Computed values

r2SCAN+rVV10 predicts that one HCl molecule in densified glassy SiO2 (single-cell bottleneck in a ring containing 9 silicon and 9 oxygen atoms, center-to-nearest-atom distance 1.99 Å in the pristine glass, closest approach 1.51 Å between H and O, evaluated at the transition state) (remark: the glass is a bond-switching model; for the intact gas, which may also react with the glass; the top is approximate, as no saddle converged) has an ω_harm of the guest (highest mode, fixed host) of 2030 cm^-1, a rigid-host harmonic frequency ω of guest mode 2 (in descending order of frequency) of 1020 cm^-1, a 3rd largest harmonic wavenumber of the guest species with the host immobilized of 660 cm^-1, a guest harm. vib. freq. (4th highest, glass fixed) of 320 cm^-1 and a guest harm. vib. freq. (5th highest, glass fixed) of 250 cm^-1.